Simulation summary

Crystal & Symmetry & System & Method & Remark & Result \\
\hline
RhBr3 & C2/m & - & rev-vdW-DF2 & not checked against measurements; has imaginary modes & enthalpy of formation at 298 K from solid Rh and Br2 gas at 1 bar (harmonic approximation) -0.649 eV atom⁻¹ \\
the aqueous equilibrium [Sn(OH)4(H2O)2] + C6H6O2 ⇌ [Sn(C6H4O2)(OH)2(H2O)2] + 2 H2O & - & ligand, in any protonation state: catecholate & DLPNO-CCSD(T)/CBS//B3LYP-D4 plus ωB97M-V/SMD solvation with no outer waters & not checked against measurements, and ωB97M-V/SMD's mean absolute error on binding constants is 8.1 log units & logarithm of the equilibrium constant (log_10 K) at 25 °C 6.1 \\
amorphous 10:1:1 indium-gallium-zinc oxide & - & metal with a share of the trapped electrons at interstitial H (charge -1; with two electrons trapped on metals) & LAK ΔSCF on r2SCAN geometries & not checked against measurements; a learned potential made the glass; most sites may ionize in a larger cell; some sites aren't minima in HSE06; most sites include a lasting rearrangement of the glass; most sites are probably less stable than at charge +1 & 1-sigma scatter of the In 3d core-electron binding energy shift (ΔCEBE) across 23 sites where the atom concerned is indium 0.24 eV \\
SF6 on fluorinated α-Al2O3(0001) with 15.3 bridging F/nm² & - & adsorbed without dissociation, 0.73/nm² & RPBE-D3//r2SCAN+rVV10 & not checked against measurements & adsorption energy, negative when adsorption is favourable -0.17 eV \\
amorphous indium zinc oxide with an atomic In:Zn ratio of 1:3 & - & O atom (bonded to 1 In and 3 Zn; 3.18 Å from the defect) at interstitial H (charge +1; as a hydroxyl; nearest metals Zn at 2.2 Å, Zn at 2.3 Å, In at 2.7 Å, In at 2.8 Å and Zn at 2.9 Å) & LAK on r2SCAN geometries & such values missed their lab check; a learned potential made the glass & ¹⁷O quadrupole coupling constant (C_Q) 1.85 MHz \\
lithium tantalate & R3c, no. 161 & LiNbO3-type, uniaxial strain perpendicular to (0001), lateral lattice parameters fixed & DFT (r2SCAN) & past the first instability in r2SCAN & minimum phonon frequency over q-points commensurate with a small supercell at a tensile strain of 12% (excluding acoustic modes at Γ, imaginary given as negative) 2.47 THz; minimum phonon frequency over q-points commensurate with a small supercell at a tensile strain of 16.8% (excluding acoustic modes at Γ, imaginary given as negative) 0.52 THz \\
self-trapped holes (a peroxide at charge +2) in amorphous In-Zn oxide (In:Zn = 5:1) & - & on atoms within a few Å of an O site at the top of the valence band, originally bonded to Zn at 1.87 Å, Zn at 1.88 Å, In at 2.07 Å & DD-PBE0 & a learned potential made the glass; not checked against measurements, and a related check on crystals missed; a single hole may be bound too weakly; one site in one model & correlation energy U including structural relaxation -0.45 eV \\
single W adatom on the Cu(111) surface alloy with 25 at.% Zn in the outermost layer & - & - & r2SCAN+rVV10 & this method missed its lab check on metal adatoms; the added element's arrangement is assumed & adatom adsorption energy E_ads (gas-phase atom as zero, negative if bound) -3.230 eV \\